SCAN predicts that CdZn2Se2S (space group No. 9) (remark: doubtful: it includes the strain energy of another functional's geometry) has a mixing enthalpy with respect to Cc CdZn2Se3 and Cc CdZn2S3 of 1.205 meV per atom.